## Au2Cu3Zn3 (space group Pmmm), neutral C interstitial, 32-atom cell
r2SCAN+SOC results
electronic DOS in a window of about ±0.4 eV centered on the Fermi energy: 0.270 states/eV per atom

## Al4Ni2CoFeIr4Zr4 (space group I-42m, no. 121)
PET-OMat-S (machine-learned potential) results
arithmetic mean of the Voigt and Reuss shear moduli: 49.66 GPa
Hill-averaged Young's modulus: 136.3 GPa
highest Gamma-point phonon wavenumber of the calculated cell: 320.7 cm^-1
energy of mixing ΔE_mix (reference states: Zr2Ir2CoNiAl2 and Zr2Ir2FeNiAl2, both in space group P-4m2): 0.898 meV atom⁻¹
Hill-averaged Poisson ratio: 0.373
aggregate compressional wave velocity VP: 4.938 km/s

## CrCuBaTeS2 (space group P21/m, no. 11)
HSE06 hybrid DFT results
remark: doubtful: it includes the strain energy of another functional's geometry
ΔEf: -1.14 eV/atom

## Te (space group Pm-3m), In substituting for Te, 1 in 64
DFT (PBEsol) results
electronic DOS in a window of about ±0.4 eV centered on the Fermi energy: 0.574 states/eV per atom

## TlAgGeF6 (space group F-43m, no. 216), vanadium atom occupying a Ge lattice site, sublattice concentration 1/4
HSE06 hybrid DFT results
remark: doubtful
calculated largest spacing between adjacent energy levels near the Fermi level: 3.105 eV

## SnGe4C (space group I-4m2)
DFT-LDA results
calculated band gap Eg: 0.00 eV

## Pt7ZnSc4 (space group C2, no. 5), two solute atoms far from each other
r2SCAN+SOC results
remark: doubtful: it includes the strain energy of another functional's geometry
pair association energy (negative favors association): 0.244 eV

## Pt4Pd4Bi (space group I4/mmm), (100) surface, 8.5 Å film
r2SCAN meta-GGA results
specific surface energy: 1.65 J/m2

## Rb2PuCl6 (space group P-3m1), (10-10) surface, 18.8 Å film
PBEsol+U results
largest single-site spin moment (m_max): 4.004 μ_B

## Ti2Al (space group P63/mmc)
r2SCAN-L results
remark: doubtful: it includes the strain energy of another functional's geometry
ΔEf: -0.34 eV/atom

## Ga3ZnCo4 (space group R-3m, no. 166)
r2SCAN meta-GGA results
cell volume per atom: 11.4 Å³/atom

## Pt2LaGe(001) (space group Pnma, no. 62), 8.8 Å thick layer
DFT (PBEsol) results
electronic DOS in a window of about ±0.2 eV centered on the Fermi energy: 0.405 states/eV per atom

## α-PbO2-type SnO2(110), 7.3 Å thick layer
DFT-LDA results
ionisation energy: 7.64 eV
measured: SnO2 (P42/mnm): ionisation energy = 8.6 eV

## ordered GaAs0.5Sb0.5(110) (space group I-42d, no. 122), 8.4 Å thick layer
HSE06 hybrid DFT results
mean NN distance: 2.496 Å
geometric slab thickness excluding atomic radii: 6.887 Å
shortest interatomic distance: 2.423 Å

## Ir6Ti2B (space group Fm-3m, no. 225), Nb atom occupying a Ti lattice site, sublattice concentration 1/8
revTPSS results
remark: doubtful: it includes the strain energy of another functional's geometry
substitution energy: 0.92 eV

## Ba3Fe2SnO9 (space group P4/mmm), neutral Ba vacancy (site 2 of 2), 30-atom cell, from the pure elements
HSE06 hybrid DFT results
remark: doubtful: it includes the strain energy of another functional's geometry
ΔEf: 10.61 eV

## Cs3RbSr4Sb4 (space group I4mm)
r2SCAN meta-GGA results
bulk modulus B: 16 GPa

## Ga3ZnPt4La2 (space group P-4m2, no. 115), neutral Ga vacancy defect (5-fold site), supercell of 30 atoms
HISS results
electronic DOS in a window of about ±0.4 eV centered on the Fermi energy: 0.506 states/eV per atom

## AlLa2Si(010) (space group Amm2, no. 38), 4.5 Å thick layer
HSE06 hybrid DFT results
calculated band gap Eg: 0.00 eV

## 3R-MoS2 (space group R3m, no. 160), Ge atom occupying a Mo lattice site, sublattice concentration 1/16
DFT (PBEsol) results
remark: doubtful
net spin magnetization integrated over the cell: 0.415 μ_B
largest single-site spin moment (m_max): 0.057 μ_B

## In2Ti2N (space group R-3m, no. 166)
HISS results
electronic DOS in a window of about ±0.2 eV centered on the Fermi energy: 0.410 states/eV per atom

## Ti4Ru6Bi2SbAs (space group Cm)
PET-OMAD-S+D3(BJ) (machine-learned potential) results
cell volume per atom: 16.1 Å³/atom

## Au3V2 (space group P4/nmm, no. 129)
DFT (PBEsol) results
remark: doubtful
ΔEf: -0.01 eV/atom

## In2Si2O7 (space group Fd-3m), Cr substituting for Si, 1 in 8
r2SCAN+rVV10 results
substitution energy: 2.71 eV